a single Ga adatom on Ta(110) was studied in r2SCAN+rVV10, where its nearest-neighbor Ta distance at the saddle point of the minimum-barrier hop equals 2.61 Å, its adatom height at the transition state of the easiest hop, relative to the clean surface's outermost atom equals 2.06 Å, its Bader charge at the saddle point for the most favorable hop equals -0.26 e and its magnitude of the Hirshfeld atomic spin population N↑ − N↓ of the adatom at the easiest hop's saddle point equals 0.00 Bohr magnetons.